Calculated properties

DFT-PBEsol run on vacancy-compensated Mg-doped Pca2₁ ZrO2, Mg on 3.12% of cation sites and vacancies on 1.56% of O sites, (001) epitaxial film, +3% biaxial strain, alloy modeled by one Zr31MgO63 SQS (remark: not checked against measurements) finished: lattice constant a = 5.405 Å, lattice constant b = 5.200 Å, lattice constant c = 4.998 Å
r²SCAN+rVV10 run on AlN, layered hexagonal, buckling suppressed by constraint, Gd dopant on 16.7% of cation sites, epitaxially strained to the (0001) plane of the wurtzite phase at +3% biaxial strain, single Al40Gd8N48 SQS (remark: not checked against measurements) finished: lattice constant a = 3.324 Å, lattice constant c = 4.554 Å
DFT-r2SCAN run on Ga- and Ta-codoped o-HfO2 (Pca2₁), Ga at 12.5% and Ta at 12.5% of the cation sublattice, zero stress, one Hf24Ga4Ta4O64 special quasirandom structure (SQS) (remark: not checked against measurements; the polar phase is strongly distorted) finished: lattice constant a = 5.339 Å, lattice constant b = 4.975 Å, lattice constant c = 5.036 Å
DFT-PBEsol run on planar-constrained hexagonal h-Al0.67Sc0.33N doped with Si on 12.5% of cation sites and charge-balanced by 4.17% cation vacancies, zero stress, one Al24Sc16Si6N48 special quasirandom structure (SQS) (remark: not checked against measurements) finished: lattice constant a = 3.415 Å, lattice constant c = 4.262 Å
r²SCAN+rVV10 run on r-TiO2 (rutile phase), (110) film at -3% biaxial strain, space group Imma, the ideal rutile cell's axes a ≤ b (remark: not checked against measurements; functionals give different space groups) finished: lattice constant a = 4.567 Å, lattice constant b = 4.567 Å, lattice constant c = 2.862 Å, volume per formula unit = 29.80 Å³, largest deviation of a cell angle from 90° = 3.0 degrees
DFT-r2SCAN run on vacancy-compensated Sc-doped Pca2₁ ZrO2, Sc on 6.25% of cation sites and vacancies on 1.56% of O sites, (111) epitaxial film, -2% biaxial strain, alloy modeled by one Zr30Sc2O63 SQS (remark: not checked against measurements) finished: lattice constant a = 5.226 Å, lattice constant b = 5.032 Å, lattice constant c = 5.085 Å
r²SCAN+rVV10 run on Ga- and Ta-codoped o-Hf0.5Zr0.5O2 (Pca2₁), Ga at 12.5% and Ta at 12.5% of the cation sublattice, zero stress, one Hf12Zr12Ga4Ta4O64 special quasirandom structure (SQS) (remark: not checked against measurements) finished: lattice constant a = 5.268 Å, lattice constant b = 4.978 Å, lattice constant c = 5.025 Å
r²SCAN+rVV10 run on Ti-alloyed polar Pca2₁ Hf0.5Zr0.5O2 with Ti on 3.12% of cation sites, zero stress, one Zr16Hf15TiO64 special quasirandom structure (SQS) (remark: not checked against measurements) finished: lattice constant a = 5.247 Å, lattice constant b = 5.029 Å, lattice constant c = 5.057 Å
DFT-PBEsol run on anatase TiO2 with 4 Sc for Ti and 4 Ta for Ti in 8 formula units, lowest arrangement found, stress-free, space group P2/c, the ideal anatase cell's axes a ≤ b (remark: not checked against measurements) finished: lattice constant a = 3.920 Å, lattice constant b = 3.920 Å, lattice constant c = 10.215 Å, volume per formula unit = 39.24 Å³, largest deviation of a cell angle from 90° = 0.5 degrees
DFT-PBEsol run on La–Y co-doped polar o-phase HfO2 (Pca2_1) with La on 6.25% and Y on 6.25% of cation sites, compensated by vacancies on 3.12% of O sites, zero stress, one Hf28La2Y2O62 special quasirandom structure (SQS) (remark: not checked against measurements) finished: lattice constant a = 5.234 Å, lattice constant b = 5.084 Å, lattice constant c = 5.125 Å
DFT-r2SCAN run on wurtzite AlN with Mg on 12.5% of the cation sites and compensating vacancies on 4.17% of the N sites, stress-free, one quasi-random Al42Mg6N46 cell (remark: not checked against measurements) finished: lattice constant a = 3.151 Å, lattice constant c = 5.010 Å
r²SCAN+rVV10 run on ZnO in the NaCl (B1) structure with 4.17% indium on the metal sites and compensating metal vacancies on 2.08% of them, zero stress, one Zn45In2O48 special quasirandom structure (SQS) (remark: not checked against measurements) finished: lattice constant a = 4.268 Å